We ran HSE06 on r2SCAN geometries on an O atom (bonded to 2 In and 2 Zn; 3.93 Å from the defect) at interstitial H (charge +1; as a hydroxyl; nearest metals Zn at 2.5 Å, In at 2.6 Å, In at 2.6 Å, In at 2.7 Å and Ga at 2.9 Å) in amorphous InGaZnO4 with a low mass density of 5.53 g cm⁻³ (remark: such values missed their lab check; a learned potential made the glass) and found that its ¹⁷O quadrupolar coupling constant C_Q is -1.87 MHz.